Calculated properties

Q: What does r²SCAN on HSE06 geometries give for the (C(O)–Zr(Hf)) defect complex in monoclinic hafnium dioxide (P2_1/c, no. 14) (charge -1, spin 1/2, on the O site with 4 Hf at a mean 2.20 Å, about C1 symmetry, nucleus: Hf with 6 O at 2.04 to 2.27 Å and 1 C at 2.27 Å, 2.27 Å from the atom with the most spin) (remark: this charge is never the stable one)?
A: The spin density integrated over the atom's Voronoi cell is 0.082 electrons.

Q: What does PBEsol on HSE06 geometries give for Ge on Si's site next to interstitial Cu in diamond cubic Si (Fd-3m) (charge 0, spin 1/2, about C2v symmetry, nucleus: Ge with 4 Si at 2.39 to 2.44 Å and 1 Cu at 2.79 Å, part of the defect, 2.79 Å from the atom with the most spin) (remark: probably depends on the cell's size)?
A: The spin density integrated over the atom's Voronoi cell is 0.009 electrons.

Task: estimate the PBEsol on HSE06 geometries result for a Pd(Si) center in 4H-carborundum (4H polytype, charge +1, spin 1/2, on the hexagonal site of Si, about C3v symmetry, nucleus: Si with 4 C at 1.86 to 1.88 Å, 1.86 Å from the atom with the most spin, mean of 3 alike).
Answer: spin density integrated over the atom's Voronoi cell 0.011 electrons

Task: estimate the r²SCAN on HSE06 geometries result for the (La(Hf)–Si(Hf)) defect complex in hafnium zirconate (HfZrO4) (Pc, no. 7) (polar orthorhombic phase, Hf and Zr in alternate (001) planes, charge 0, spin 1/2, about C1 symmetry, nucleus: Si with 4 O at 1.66 to 1.69 Å, part of the defect, 3.0 Å from the atom with the most spin) (remark: a lower, rearranged state exists).
Answer: spin density integrated over the atom's Voronoi cell -0.003 electrons